Relaxed structures from a DFT study of AlHI2 adsorbed on Al/Cu-terminated η2-CuAl(001) (axes b < c < a)

They can include metastable forms and reference structures, such as a clean host or a free molecule. Learned potentials proposed many of the starting structures, and made any amorphous part.

A slab (Al61Cu55HI2), relaxed in rev-vdW-DF2 with the first 80 atoms held:
119
Lattice="11.861 0 0 -5.7262 10.3872 0 0 0 27.5" pbc="T T F"
Al 3.222 1.439 6
Cu 5.719 1.651 6.026
Al -0.295 3.516 6
Cu 2.202 3.728 6.026
Al 8.048 5.594 6
Cu -1.315 5.806 6.026
Al 4.531 7.671 6
Cu 7.028 7.883 6.026
Al 1.013 9.749 6
Cu 3.511 9.961 6.026
Al 8.217 1.863 6.053
Al 4.699 3.94 6.053
Al 1.182 6.018 6.053
Al -2.335 8.095 6.053
Al 6.008 10.173 6.053
Cu 1.074 1.818 7.314
Cu 9.417 3.895 7.314
Cu 5.9 5.973 7.314
Cu 2.382 8.05 7.314
Cu -1.135 10.128 7.314
Cu 10.333 1.429 7.399
Cu 6.815 3.507 7.399
Cu 3.298 5.584 7.399
Cu -0.219 7.662 7.399
Cu -3.737 9.739 7.399
Al 5.745 1.694 8.638
Al 2.228 3.772 8.638
Al -1.29 5.849 8.638
Al 7.054 7.926 8.638
Al 3.536 10.004 8.638
Al 2.954 0.985 8.86
Al -0.563 3.063 8.86
Al 7.78 5.14 8.86
Al 4.263 7.217 8.86
Al 0.745 9.295 8.86
Al 0.163 0.276 9.083
Al 8.507 2.353 9.083
Al 4.989 4.431 9.083
Al 1.472 6.508 9.083
Al -2.046 8.586 9.083
Cu 7.436 0.541 10.321
Cu 3.919 2.618 10.321
Cu 0.401 4.696 10.321
Cu -3.116 6.773 10.321
Cu 5.227 8.851 10.321
Cu 4.834 0.152 10.406
Cu 1.317 2.229 10.406
Cu -2.201 4.307 10.406
Cu 6.143 6.384 10.406
Cu 2.625 8.462 10.406
Al 9.552 0.107 11.668
Cu 0.189 0.319 11.694
Al 2.686 0.531 11.72
Al 6.035 2.185 11.668
Cu 8.532 2.397 11.694
Al -0.832 2.608 11.72
Al 2.517 4.262 11.668
Cu 5.015 4.474 11.694
Al 7.512 4.686 11.72
Al -1 6.34 11.668
Cu 1.497 6.551 11.694
Al 3.995 6.763 11.72
Al -4.518 8.417 11.668
Cu -2.02 8.629 11.694
Al 0.477 8.841 11.72
Cu 7.404 0.486 12.982
Cu 3.886 2.564 12.982
Cu 0.369 4.641 12.982
Cu -3.148 6.718 12.982
Cu 5.195 8.796 12.982
Cu 4.802 0.097 13.067
Cu 1.284 2.175 13.067
Cu -2.233 4.252 13.067
Cu 6.111 6.33 13.067
Cu 2.593 8.407 13.067
Al 0.214 0.362 14.305
Al 8.557 2.44 14.305
Al 5.04 4.517 14.305
Al 1.523 6.595 14.305
Al -1.995 8.672 14.305
Al 5.788 1.772 14.528
Al 2.266 3.84 14.535
Al -1.247 5.924 14.536
Al 7.103 7.971 14.547
Al 3.555 10.069 14.544
Al 4.285 7.249 14.73
Al 0.747 9.354 14.742
Al 2.985 1.041 14.753
Al -0.529 3.114 14.763
Al 7.829 5.18 14.751
Cu 3.216 5.449 16.044
Cu 10.255 1.284 16.086
Cu 6.727 3.385 16.076
Cu -0.285 7.522 16.08
Cu 5.478 9.274 16.092
Cu -3.821 9.606 16.057
Cu 7.708 0.992 16.192
Cu 4.183 3.066 16.189
Cu 0.669 5.15 16.205
Cu -2.87 7.237 16.208
Al 8.929 3.099 17.112
Al 5.416 5.181 17.148
Al -1.607 9.312 17.113
Al 0.581 0.973 17.151
Al 1.936 7.255 17.171
Cu 4.371 7.365 17.204
Cu 0.867 9.455 17.238
Cu 3.049 1.144 17.254
Al 5.529 1.308 17.31
Cu -0.47 3.223 17.264
Al 2.002 3.388 17.318
Cu 7.857 5.334 17.254
Al -1.525 5.479 17.313
Al 6.838 7.63 17.489
Al 3.357 9.708 17.453
H 3.811 9.823 19.143
Al 4.355 8.149 19.42
I 6.911 8.675 20.119
I 2.943 7.311 21.336

A slab (Al61Cu55HI2), relaxed in rev-vdW-DF2 with the first 80 atoms held:
119
Lattice="11.861 0 0 -5.7262 10.3872 0 0 0 27.5" pbc="T T F"
Al 3.222 1.439 6
Cu 5.719 1.651 6.026
Al -0.295 3.516 6
Cu 2.202 3.728 6.026
Al 8.048 5.594 6
Cu -1.315 5.806 6.026
Al 4.531 7.671 6
Cu 7.028 7.883 6.026
Al 1.013 9.749 6
Cu 3.511 9.961 6.026
Al 8.217 1.863 6.053
Al 4.699 3.94 6.053
Al 1.182 6.018 6.053
Al -2.335 8.095 6.053
Al 6.008 10.173 6.053
Cu 1.074 1.818 7.314
Cu 9.417 3.895 7.314
Cu 5.9 5.973 7.314
Cu 2.382 8.05 7.314
Cu -1.135 10.128 7.314
Cu 10.333 1.429 7.399
Cu 6.815 3.507 7.399
Cu 3.298 5.584 7.399
Cu -0.219 7.662 7.399
Cu -3.737 9.739 7.399
Al 5.745 1.694 8.638
Al 2.228 3.772 8.638
Al -1.29 5.849 8.638
Al 7.054 7.926 8.638
Al 3.536 10.004 8.638
Al 2.954 0.985 8.86
Al -0.563 3.063 8.86
Al 7.78 5.14 8.86
Al 4.263 7.217 8.86
Al 0.745 9.295 8.86
Al 0.163 0.276 9.083
Al 8.507 2.353 9.083
Al 4.989 4.431 9.083
Al 1.472 6.508 9.083
Al -2.046 8.586 9.083
Cu 7.436 0.541 10.321
Cu 3.919 2.618 10.321
Cu 0.401 4.696 10.321
Cu -3.116 6.773 10.321
Cu 5.227 8.851 10.321
Cu 4.834 0.152 10.406
Cu 1.317 2.229 10.406
Cu -2.201 4.307 10.406
Cu 6.143 6.384 10.406
Cu 2.625 8.462 10.406
Al 9.552 0.107 11.668
Cu 0.189 0.319 11.694
Al 2.686 0.531 11.72
Al 6.035 2.185 11.668
Cu 8.532 2.397 11.694
Al -0.832 2.608 11.72
Al 2.517 4.262 11.668
Cu 5.015 4.474 11.694
Al 7.512 4.686 11.72
Al -1 6.34 11.668
Cu 1.497 6.551 11.694
Al 3.995 6.763 11.72
Al -4.518 8.417 11.668
Cu -2.02 8.629 11.694
Al 0.477 8.841 11.72
Cu 7.404 0.486 12.982
Cu 3.886 2.564 12.982
Cu 0.369 4.641 12.982
Cu -3.148 6.718 12.982
Cu 5.195 8.796 12.982
Cu 4.802 0.097 13.067
Cu 1.284 2.175 13.067
Cu -2.233 4.252 13.067
Cu 6.111 6.33 13.067
Cu 2.593 8.407 13.067
Al 0.214 0.362 14.305
Al 8.557 2.44 14.305
Al 5.04 4.517 14.305
Al 1.523 6.595 14.305
Al -1.995 8.672 14.305
Al 5.778 1.766 14.522
Al 2.263 3.837 14.54
Al -1.248 5.917 14.527
Al 7.114 7.991 14.513
Al 3.56 10.081 14.528
Al 2.977 1.031 14.739
Al 0.741 9.343 14.729
Al -0.536 3.109 14.759
Al 7.814 5.191 14.755
Al 4.312 7.251 14.77
Cu 10.277 1.261 16.097
Cu 6.731 3.368 16.062
Cu 3.217 5.449 16.074
Cu -0.297 7.507 16.073
Cu 5.454 9.27 16.069
Cu -3.847 9.609 16.063
Cu 7.684 0.979 16.154
Cu 4.17 3.053 16.173
Cu 0.67 5.129 16.201
Cu -2.864 7.211 16.195
Al 8.926 3.05 17.121
Al 5.405 5.127 17.145
Al -1.639 9.29 17.113
Cu 3.039 1.124 17.227
Al 1.918 7.246 17.169
Cu 0.821 9.444 17.216
Al 5.514 1.298 17.298
Cu -0.472 3.183 17.259
Al 1.968 3.321 17.291
Cu 7.863 5.291 17.259
Al -1.524 5.438 17.293
Cu 4.377 7.367 17.295
Al 6.811 7.547 17.316
Al 0.535 0.859 17.406
Al 3.285 9.685 17.393
H 3.677 9.93 19.049
Al 4.643 8.485 19.398
I -5.225 10.23 20.012
I 3.756 7.523 21.554

A slab (Al61Cu55HI2), relaxed in rev-vdW-DF2 with the first 80 atoms held:
119
Lattice="11.861 0 0 -5.7262 10.3872 0 0 0 27.5" pbc="T T F"
Al 3.222 1.439 6
Cu 5.719 1.651 6.026
Al -0.295 3.516 6
Cu 2.202 3.728 6.026
Al 8.048 5.594 6
Cu -1.315 5.806 6.026
Al 4.531 7.671 6
Cu 7.028 7.883 6.026
Al 1.013 9.749 6
Cu 3.511 9.961 6.026
Al 8.217 1.863 6.053
Al 4.699 3.94 6.053
Al 1.182 6.018 6.053
Al -2.335 8.095 6.053
Al 6.008 10.173 6.053
Cu 1.074 1.818 7.314
Cu 9.417 3.895 7.314
Cu 5.9 5.973 7.314
Cu 2.382 8.05 7.314
Cu -1.135 10.128 7.314
Cu 10.333 1.429 7.399
Cu 6.815 3.507 7.399
Cu 3.298 5.584 7.399
Cu -0.219 7.662 7.399
Cu -3.737 9.739 7.399
Al 5.745 1.694 8.638
Al 2.228 3.772 8.638
Al -1.29 5.849 8.638
Al 7.054 7.926 8.638
Al 3.536 10.004 8.638
Al 2.954 0.985 8.86
Al -0.563 3.063 8.86
Al 7.78 5.14 8.86
Al 4.263 7.217 8.86
Al 0.745 9.295 8.86
Al 0.163 0.276 9.083
Al 8.507 2.353 9.083
Al 4.989 4.431 9.083
Al 1.472 6.508 9.083
Al -2.046 8.586 9.083
Cu 7.436 0.541 10.321
Cu 3.919 2.618 10.321
Cu 0.401 4.696 10.321
Cu -3.116 6.773 10.321
Cu 5.227 8.851 10.321
Cu 4.834 0.152 10.406
Cu 1.317 2.229 10.406
Cu -2.201 4.307 10.406
Cu 6.143 6.384 10.406
Cu 2.625 8.462 10.406
Al 9.552 0.107 11.668
Cu 0.189 0.319 11.694
Al 2.686 0.531 11.72
Al 6.035 2.185 11.668
Cu 8.532 2.397 11.694
Al -0.832 2.608 11.72
Al 2.517 4.262 11.668
Cu 5.015 4.474 11.694
Al 7.512 4.686 11.72
Al -1 6.34 11.668
Cu 1.497 6.551 11.694
Al 3.995 6.763 11.72
Al -4.518 8.417 11.668
Cu -2.02 8.629 11.694
Al 0.477 8.841 11.72
Cu 7.404 0.486 12.982
Cu 3.886 2.564 12.982
Cu 0.369 4.641 12.982
Cu -3.148 6.718 12.982
Cu 5.195 8.796 12.982
Cu 4.802 0.097 13.067
Cu 1.284 2.175 13.067
Cu -2.233 4.252 13.067
Cu 6.111 6.33 13.067
Cu 2.593 8.407 13.067
Al 0.214 0.362 14.305
Al 8.557 2.44 14.305
Al 5.04 4.517 14.305
Al 1.523 6.595 14.305
Al -1.995 8.672 14.305
Al 5.785 1.752 14.531
Al -1.259 5.912 14.531
Al 7.102 7.991 14.523
Al 3.569 10.077 14.523
Al 2.26 3.827 14.566
Al 2.994 1.009 14.735
Al -0.562 3.109 14.735
Al 7.808 5.194 14.73
Al 0.779 9.345 14.73
Al 4.293 7.269 14.798
Cu 6.749 3.371 16.033
Cu -0.307 7.538 16.033
Cu 10.259 1.275 16.074
Cu 4.165 3.059 16.147
Cu 0.668 5.124 16.147
Cu -3.836 9.6 16.074
Cu 7.702 0.994 16.188
Cu 3.213 5.439 16.151
Cu -2.848 7.225 16.188
Cu 5.465 9.253 16.176
Al 8.94 3.072 17.111
Al -1.626 9.312 17.111
Al 0.588 0.995 17.15
Cu 3.044 1.142 17.23
Cu -0.47 3.217 17.23
Cu 7.928 5.297 17.222
Cu 0.811 9.5 17.222
Al 5.509 1.356 17.33
Al 5.498 5.057 17.277
Al -1.472 5.479 17.33
Al 1.774 7.256 17.276
Al 6.799 7.497 17.292
Al 3.283 9.573 17.292
Al 2.004 3.393 17.439
Cu 4.325 7.323 17.364
Al 3.281 5.555 18.86
H 2.409 4.077 18.966
I 5.309 4.452 20.158
I 1.336 6.799 20.159

A slab (Al61Cu55HI2), relaxed in rev-vdW-DF2 with the first 80 atoms held:
119
Lattice="11.861 0 0 -5.7262 10.3872 0 0 0 27.5" pbc="T T F"
Al 3.222 1.439 6
Cu 5.719 1.651 6.026
Al -0.295 3.516 6
Cu 2.202 3.728 6.026
Al 8.048 5.594 6
Cu -1.315 5.806 6.026
Al 4.531 7.671 6
Cu 7.028 7.883 6.026
Al 1.013 9.749 6
Cu 3.511 9.961 6.026
Al 8.217 1.863 6.053
Al 4.699 3.94 6.053
Al 1.182 6.018 6.053
Al -2.335 8.095 6.053
Al 6.008 10.173 6.053
Cu 1.074 1.818 7.314
Cu 9.417 3.895 7.314
Cu 5.9 5.973 7.314
Cu 2.382 8.05 7.314
Cu -1.135 10.128 7.314
Cu 10.333 1.429 7.399
Cu 6.815 3.507 7.399
Cu 3.298 5.584 7.399
Cu -0.219 7.662 7.399
Cu -3.737 9.739 7.399
Al 5.745 1.694 8.638
Al 2.228 3.772 8.638
Al -1.29 5.849 8.638
Al 7.054 7.926 8.638
Al 3.536 10.004 8.638
Al 2.954 0.985 8.86
Al -0.563 3.063 8.86
Al 7.78 5.14 8.86
Al 4.263 7.217 8.86
Al 0.745 9.295 8.86
Al 0.163 0.276 9.083
Al 8.507 2.353 9.083
Al 4.989 4.431 9.083
Al 1.472 6.508 9.083
Al -2.046 8.586 9.083
Cu 7.436 0.541 10.321
Cu 3.919 2.618 10.321
Cu 0.401 4.696 10.321
Cu -3.116 6.773 10.321
Cu 5.227 8.851 10.321
Cu 4.834 0.152 10.406
Cu 1.317 2.229 10.406
Cu -2.201 4.307 10.406
Cu 6.143 6.384 10.406
Cu 2.625 8.462 10.406
Al 9.552 0.107 11.668
Cu 0.189 0.319 11.694
Al 2.686 0.531 11.72
Al 6.035 2.185 11.668
Cu 8.532 2.397 11.694
Al -0.832 2.608 11.72
Al 2.517 4.262 11.668
Cu 5.015 4.474 11.694
Al 7.512 4.686 11.72
Al -1 6.34 11.668
Cu 1.497 6.551 11.694
Al 3.995 6.763 11.72
Al -4.518 8.417 11.668
Cu -2.02 8.629 11.694
Al 0.477 8.841 11.72
Cu 7.404 0.486 12.982
Cu 3.886 2.564 12.982
Cu 0.369 4.641 12.982
Cu -3.148 6.718 12.982
Cu 5.195 8.796 12.982
Cu 4.802 0.097 13.067
Cu 1.284 2.175 13.067
Cu -2.233 4.252 13.067
Cu 6.111 6.33 13.067
Cu 2.593 8.407 13.067
Al 0.214 0.362 14.305
Al 8.557 2.44 14.305
Al 5.04 4.517 14.305
Al 1.523 6.595 14.305
Al -1.995 8.672 14.305
Al 5.77 1.782 14.507
Al 2.27 3.843 14.528
Al -1.246 5.914 14.525
Al 7.091 8.002 14.527
Al 3.595 10.064 14.515
Al 0.769 9.338 14.735
Al 2.984 1.029 14.757
Al -0.533 3.114 14.766
Al 7.803 5.188 14.752
Al 4.292 7.262 14.751
Cu -0.3 7.526 16.041
Cu 7.689 0.968 16.105
Cu 10.243 1.28 16.085
Cu 6.727 3.359 16.076
Cu 3.189 5.451 16.087
Cu -2.863 7.192 16.132
Cu -3.791 9.574 16.096
Cu 4.173 3.044 16.182
Cu 0.647 5.131 16.172
Cu 5.477 9.284 16.184
Al 0.591 0.975 17.12
Al 8.924 3.065 17.134
Al 5.399 5.147 17.114
Cu 4.32 7.365 17.25
Cu 0.825 9.462 17.203
Cu 3.057 1.101 17.259
Al 5.495 1.252 17.276
Cu -0.476 3.213 17.268
Al 1.998 3.364 17.3
Cu 7.868 5.291 17.255
Al -1.513 5.487 17.325
Al 6.816 7.534 17.303
Al 3.255 9.561 17.289
Al 1.81 7.107 17.392
Al -1.654 9.172 17.406
H 1.383 6.991 19.102
Al 0.868 8.658 19.411
I -1.719 8.238 20.081
I 2.273 9.439 21.358

A slab (Al61Cu55HI2), relaxed in rev-vdW-DF2 with the first 80 atoms held:
119
Lattice="11.861 0 0 -5.7262 10.3872 0 0 0 27.5" pbc="T T F"
Al 3.222 1.439 6
Cu 5.719 1.651 6.026
Al -0.295 3.516 6
Cu 2.202 3.728 6.026
Al 8.048 5.594 6
Cu -1.315 5.806 6.026
Al 4.531 7.671 6
Cu 7.028 7.883 6.026
Al 1.013 9.749 6
Cu 3.511 9.961 6.026
Al 8.217 1.863 6.053
Al 4.699 3.94 6.053
Al 1.182 6.018 6.053
Al -2.335 8.095 6.053
Al 6.008 10.173 6.053
Cu 1.074 1.818 7.314
Cu 9.417 3.895 7.314
Cu 5.9 5.973 7.314
Cu 2.382 8.05 7.314
Cu -1.135 10.128 7.314
Cu 10.333 1.429 7.399
Cu 6.815 3.507 7.399
Cu 3.298 5.584 7.399
Cu -0.219 7.662 7.399
Cu -3.737 9.739 7.399
Al 5.745 1.694 8.638
Al 2.228 3.772 8.638
Al -1.29 5.849 8.638
Al 7.054 7.926 8.638
Al 3.536 10.004 8.638
Al 2.954 0.985 8.86
Al -0.563 3.063 8.86
Al 7.78 5.14 8.86
Al 4.263 7.217 8.86
Al 0.745 9.295 8.86
Al 0.163 0.276 9.083
Al 8.507 2.353 9.083
Al 4.989 4.431 9.083
Al 1.472 6.508 9.083
Al -2.046 8.586 9.083
Cu 7.436 0.541 10.321
Cu 3.919 2.618 10.321
Cu 0.401 4.696 10.321
Cu -3.116 6.773 10.321
Cu 5.227 8.851 10.321
Cu 4.834 0.152 10.406
Cu 1.317 2.229 10.406
Cu -2.201 4.307 10.406
Cu 6.143 6.384 10.406
Cu 2.625 8.462 10.406
Al 9.552 0.107 11.668
Cu 0.189 0.319 11.694
Al 2.686 0.531 11.72
Al 6.035 2.185 11.668
Cu 8.532 2.397 11.694
Al -0.832 2.608 11.72
Al 2.517 4.262 11.668
Cu 5.015 4.474 11.694
Al 7.512 4.686 11.72
Al -1 6.34 11.668
Cu 1.497 6.551 11.694
Al 3.995 6.763 11.72
Al -4.518 8.417 11.668
Cu -2.02 8.629 11.694
Al 0.477 8.841 11.72
Cu 7.404 0.486 12.982
Cu 3.886 2.564 12.982
Cu 0.369 4.641 12.982
Cu -3.148 6.718 12.982
Cu 5.195 8.796 12.982
Cu 4.802 0.097 13.067
Cu 1.284 2.175 13.067
Cu -2.233 4.252 13.067
Cu 6.111 6.33 13.067
Cu 2.593 8.407 13.067
Al 0.214 0.362 14.305
Al 8.557 2.44 14.305
Al 5.04 4.517 14.305
Al 1.523 6.595 14.305
Al -1.995 8.672 14.305
Al 5.781 1.764 14.524
Al 2.269 3.843 14.528
Al -1.225 5.913 14.507
Al 7.078 8.007 14.515
Al 3.584 10.073 14.527
Al 7.806 5.182 14.736
Al 2.984 1.036 14.766
Al -0.539 3.11 14.757
Al 4.288 7.264 14.752
Al 0.776 9.338 14.752
Cu 6.736 3.37 16.041
Cu 7.681 0.965 16.132
Cu 10.215 1.302 16.096
Cu 3.234 5.424 16.087
Cu -2.864 7.201 16.106
Cu -0.307 7.513 16.076
Cu -3.824 9.588 16.085
Cu 4.181 3.043 16.172
Cu 0.651 5.124 16.182
Cu 5.487 9.279 16.184
Al 0.568 0.988 17.12
Al 1.902 7.213 17.114
Al -1.624 9.295 17.134
Cu 7.888 5.291 17.204
Cu 4.365 7.34 17.25
Cu 3.044 1.135 17.268
Al 5.535 1.324 17.324
Cu -0.511 3.208 17.259
Al 1.982 3.374 17.3
Al -1.556 5.417 17.277
Al 6.802 7.468 17.29
Cu 0.835 9.444 17.254
Al 3.308 9.607 17.302
Al 8.831 2.98 17.405
Al 5.352 5.017 17.391
H 5.452 4.586 19.102
Al 7.162 4.939 19.412
I 8.046 2.474 20.083
I 7.161 6.548 21.358
